DFT results

## bare AlN(10-10), Al atom (bonded to 3 Cl, and to 2 N and Al of the surface) of intact adsorbed AlCl3, coverage 1.08 per nm²
HSE06 ΔSCF on r2SCAN+rVV10 geometries results
remark: not checked against measurements; at best metastable, as a reacted form is lower
shift in Al 2p3/2 core ionisation energy relative to aluminum attached to 3 Cl in AlCl3 gas: -2.44 eV

## amorphous Al2O3 with 7.2 OH groups/nm², surface Al atom (bonded to 4 O, and to Cl of the adsorbate; 1.5 Å below the adsorbate-free surface's top heavy atom) beside reacted SiHCl3 (split into Cl2H2OSi (with OH from the slab, with no bond to the surface) and Cl (on Al)), adsorbate coverage of 0.90 per nm²
PBEsol ΔSCF on r2SCAN+rVV10 geometries results
remark: its lab check passed, but had no case like this; one small patch, and a learned potential made the glass; the surface is metastable, as it has a lower form; other products may be lower
E_B(Al 2p3/2) − E_B(substrate Al 2p3/2): 0.10 eV